{"compound": "clean RuAl(110)", "system": "surface Ru atom (bonded to 6 Al and 4 Ru, and to O of the adsorbate; level with the adsorbate-free surface's top heavy atom) beside intact adsorbed EtCOOH, coverage 1.00 × 10¹⁴ cm⁻²", "method": "r2SCAN ΔSCF on r2SCAN+rVV10 geometries", "remark": "its lab check passed, but had no case like this", "Ru 3d5/2 BE shift from the substrate signal [eV]": 0.00, "Ru 3d5/2 CLS in the initial-state approximation, relative to the substrate peak [eV]": 0.14, "core-hole screening contribution to the Ru 3d5/2 BE shift relative to the substrate signal [eV]": -0.14}